{"formula": "Sr3Ge2O7", "sg": "I4/mmm, No. 139", "xc": "DFT (r2SCAN)", "mean atomic volume [Å^3/atom]": 12.1}
{"formula": "MnInGaAlO6", "sg": "P3m1, No. 156", "xc": "hybrid DFT (HSE06)", "mean atomic volume [Å^3/atom]": 10.5}
{"formula": "Ca2Sc2O5", "sg": "C2/m", "xc": "DFT (r2SCAN)", "mean atomic volume [Å^3/atom]": 12.3}
{"formula": "Ba3Mn2As2Te2", "sg": "Pnma", "xc": "r2SCAN+rVV10", "mean atomic volume [Å^3/atom]": 31.4}
{"formula": "V2NiCu", "sg": "Cmme, No. 67", "xc": "DFT (r2SCAN)", "mean atomic volume [Å^3/atom]": 12.0}
{"formula": "CsKCoH3", "sg": "C2/m, No. 12", "xc": "DFT (r2SCAN)", "mean atomic volume [Å^3/atom]": 28.2}
{"formula": "La2Rh3C2", "sg": "P1, No. 1", "xc": "DFT (r2SCAN)", "mean atomic volume [Å^3/atom]": 16.8}
{"formula": "AlMoO3(PO4)", "sg": "P21/c, No. 14", "xc": "r2SCAN+rVV10", "mean atomic volume [Å^3/atom]": 13.6}
{"formula": "Mn2Pd", "sg": "Pmma, No. 51", "xc": "DFT (r2SCAN)", "mean atomic volume [Å^3/atom]": 14.7}
{"formula": "Ca5Zr3Ge6SiTeO28", "sg": "P1", "xc": "DFT (r2SCAN)", "mean atomic volume [Å^3/atom]": 11.3}
{"formula": "Y2GaP3", "sg": "Imm2, No. 44", "xc": "r2SCAN+rVV10", "mean atomic volume [Å^3/atom]": 22.0}
{"formula": "NbNi3P3", "sg": "Pnma, No. 62", "xc": "r2SCAN+rVV10", "mean atomic volume [Å^3/atom]": 12.9}
{"formula": "Au5BO4", "sg": "C2, No. 5", "xc": "DFT (r2SCAN)", "mean atomic volume [Å^3/atom]": 14.5}
{"formula": "Ni3HfO5", "sg": "Cm", "xc": "r2SCAN+U", "mean atomic volume [Å^3/atom]": 10.6}
{"formula": "Mn2VTe5", "sg": "P-1, No. 2", "xc": "r2SCAN+rVV10", "mean atomic volume [Å^3/atom]": 26.0}
{"formula": "Sn3SbAs", "sg": "P3m1", "xc": "r2SCAN+rVV10", "mean atomic volume [Å^3/atom]": 27.3}